Formula & Space group & Case & Theory & Remark & Result & expt. \\
\hline
ilmenite NiTiO$_3$ & - & Mn atom occupying a Ti lattice site (Mn$_\text{Ti}$), doped with 25% manganese & LAK & not the ground state; doubtful: the moment doesn't fit the electron count, so bands are partly filled on this k-mesh & calculated maximum gap around the Fermi energy 1.178 eV; calculated ε(lowest unoccupied) − ε(highest occupied) 0.000 eV & - \\
Sr4IrPd & C2/c & - & PET-MAD-S 1.6 (machine-learned potential) & without LO-TO splitting & highest Γ-point phonon frequency 170 cm-1 & - \\
rhombohedral Ba1 Ge1 Ni2 & R$\bar{3}$m & - & PBEsol & - & Debye characteristic temperature from elastic data 253.3 K & - \\
hexagonal B2 Bi2 Rh6 Sn3 & P$\bar{6}$2m & Ag atom occupying a Rh lattice site (Ag$_\text{Rh}$), substituted fraction x = 1/12 & HSE06 & - & mean density of states in a window of roughly ±0.4 eV centred on E$_F$ 0.373 states/eV per atom & - \\
monoclinic N3 W1 Y1 (010) & C2/m & 5.3 Å thick layer & MS-PBEl & - & E$_{vac}$ − E$_{CBM}$ 4.27 eV & - \\
orthorhombic C4 N4 Nb1 Ta6 W1 & Fmm2 & - & PET-OMAD-S (machine-learned potential) & - & ΔE$_f$ -0.81 eV/atom & - \\
trigonal Au1 H1 La1 P1 & P3m1 & - & PBEsol & - & calculated E$_{gap}$ 0.25 eV & - \\
tetragonal Co1 Cu1 Ni1 (110) & P4mm & 5.2 Å thick layer & HSE06 & - & mean density of states in a window of roughly ±0.2 eV centred on E$_F$ 0.207 states/eV per atom; DOS spin polarization near E$_F$ 13.35 %; largest local magnetic moment (spin contribution) 2.180 μB & - \\
WCrB & Immm & neutral Cr vacancy, 30-atom cell, from the pure elements & PBEsol & - & E$_{form}$ 2.84 eV & - \\
KSnH & Ama2 & (100) surface, 9.3 Å film & TASK & - & ionisation energy 2.90 eV & - \\
YAgSe2 & P-3m1 & (11-20) surface, 16.1 Å film & LDA & - & E$_{vac}$ − E$_{CBM}$ 4.12 eV & - \\
monoclinic Ge4 Ir2 Pt1 (001) & C2/m & 16.9 Å thick layer & r2SCAN & - & mean density of states in a window of roughly ±0.2 eV centred on E$_F$ 0.397 states/eV per atom & - \\
NbPdSi & Pnma & Pb substituting for Nb, 12.5% Pb & r2SCAN-L & - & mean density of states in a window of roughly ±0.4 eV centred on E$_F$ 0.596 states/eV per atom & - \\
cubic Hf1 O8 Pb6 & Fm$\bar{3}$m & - & r2SCAN & - & volume 18.0 Å³ per atom & - \\
Ir4SbAs3S4 & R3 & - & LDA & doubtful: it includes the strain energy of another functional's geometry & ΔE$_f$ -0.67 eV/atom & - \\
monoclinic Ag1 Ba2 In2 & C2/m & - & r2SCAN & - & calculated E$_{gap}$ 0.00 eV & - \\
hexagonal Ba1 Cd1 O1 Po1 (11$\bar{2}$0) & P6$_3$mc & 8.9 Å thick layer & r2SCAN & - & ionisation energy 4.71 eV & - \\
trigonal Bi3 Sb3 Se2 Te7 & P3m1 & I atom occupying a Te lattice site (I$_\text{Te}$) (site 3 of 7), substituted fraction x = 1/21 & rVV10 & - & calculated ε(lowest unoccupied) − ε(highest occupied) 0.000 eV & - \\
Ir2CoZn & P4mm & - & PBEsol & - & unit-cell edge length a 2.693 Å; lattice parameter c 7.121 Å; calculated density 16.36 g/cm^3; average nearest-neighbor distance ⟨d$_{NN}$⟩ 2.572 Å; minimum nearest-neighbour distance 2.535 Å & - \\
tetragonal Ag8 Ge1 & I4/mmm & - & r2SCAN & - & mean density of states in a window of roughly ±0.2 eV centred on E$_F$ 0.241 states/eV per atom & - \\
Cd2SnO4 & Pbam & Be substituting for Sn, 1 in 4 & r2SCAN+D3(BJ) & doubtful: the cell isn't fully relaxed & net μ$_{spin}$ per cell 2 μB; largest local magnetic moment (spin contribution) 0.536 μB & - \\
rhombohedral Bi2 Ca1 O6 Sn1 & R3 & neutral He in an interstitial position (He$_\text{i}$), 40-atom supercell, elemental reference states & TPSS & doubtful: it includes the strain energy of another functional's geometry & E$_{form}$ 0.82 eV & - \\
cubic F6 K2 Na1 Zn1 (110) & Fm$\bar{3}$m & 8.8 Å thick layer & BEEF-vdW & - & work function Φ 7.91 eV & - \\
tetragonal Al1 Ni2 V1 (110) & P4/mmm & 3.7 Å thick layer & HSE06 & - & calculated E$_{gap}$ 0.00 eV & bulk Al1 Ni2 V1 (Heusler, Fm-3m): band gap 0 eV (a metal, no gap) \\